r²SCAN gives Fe2TiSi (F-43m) a net moment of 1.13 μB per atom.